An antimony-on-sulfur substitution (site 2 of 2) in ordered SnS$_{1.5}$Se$_{0.5}$ in C2 (1 in every 18 substituted) was studied in PBEsol+SOC, where its calculated max. energy gap near E$_{F}$ equals 0.541 eV and its calculated occupied-unoccupied gap equals 0.541 eV.

The (010) surface of VCr in Cmmm (10.4 Å film) was studied in PET-MAD-S 1.6 (machine-learned potential), where its γ$_{surf}$ equals 3.18 J m⁻².

ordered YPt$_{2}$Ge$_{1.5}$Si$_{0.5}$ in P$\bar{4}$m2 was studied in optB88-vdW, where its average DOS within approximately ±0.4 eV of the Fermi level equals 0.479 states/eV per atom.

Within DFT (PBEsol), the (11-20) surface of Co3Pt3Ni in R3m (6.6 Å film) is found to have a γ$_{surf}$ of 2.37 J m⁻².

A (010)-oriented surface of Sr$_{2}$IrGa$_{2}$ in C2/m (4.3 Å thick film) was studied in DFT (PBEsol), where its average DOS within approximately ±0.2 eV of the Fermi level equals 0.757 states/eV per atom.

A (110)-oriented surface of Sc$_{3}$Co$_{2}$Pd in P4/mmm (4.4 Å thick film) was studied in DFT (LDA), where its workfunction equals 3.21 eV.

A (100)-oriented surface of Mg$_{2}$CdS$_{2}$Se in Cmc2$_{1}$ (6.2 Å thick film) was studied in hybrid DFT (HSE06), where its calculated smallest valence-to-conduction band gap at the same k-point equals 3.658 eV.

A (10$\bar{1}$1)-oriented surface of AgCu$_{2}$Sn$_{4}$ in R$\bar{3}$m (3.7 Å thick film) was studied in DFT (r2SCAN), where its mean nearest-neighbor separation equals 2.630 Å, its film thickness t from the outermost nuclear positions equals 2.031 Å and its shortest interatomic distance d$_{min}$ equals 2.600 Å.

Y$_{6}$SiC$_{2}$I$_{6}$ in C2/m was studied in HSE06+D3(BJ) (remark: doubtful: it includes the strain energy of another functional's geometry), where its enthalpy of formation equals -1.44 eV atom⁻¹.

Within HSE03, a (110)-oriented surface of Mg$_{2}$ZnN$_{2}$ in I4/mmm (13.3 Å thick film) (remark: doubtful: it includes the strain energy of another functional's geometry) is found to have a γ$_{surf}$ of 0.62 J m⁻².

Within HSEsol, a (101)-oriented surface of Ti$_{3}$Ru$_{2}$ in P4/mmm (6.0 Å thick film) is found to have an average DOS within approximately ±0.2 eV of the Fermi level of 0.535 states/eV per atom.

Within DFT (r2SCAN), a (110)-oriented surface of rutile-type molybdenum dioxide (13.9 Å thick film) is found to have a γ$_{surf}$ of 1.47 J m⁻².

BeZnGe2As4 in I-4 was studied in hybrid DFT (HSE06), where its cell volume per atom equals 21.2 Å3/atom.

Within DFT (PBEsol), a (11$\bar{2}$0)-oriented film of Rb$_{2}$YScS$_{4}$ (thickness ~8 Å, K replacing the outermost Rb atoms) is found to have a calculated smallest valence-to-conduction band gap at the same k-point of 2.137 eV.

A free-standing 2D crystal of NbWSSe$_{3}$ in Pmn2$_{1}$ (2-layer-thick film) was studied in optB88-vdW, where its average DOS within approximately ±0.2 eV of the Fermi level equals 0.464 states/eV per atom.

Within HISS, AgZn$_{4}$ in I4/mmm (remark: doubtful) is found to have an average DOS within approximately ±0.4 eV of the Fermi level of 0.205 states/eV per atom.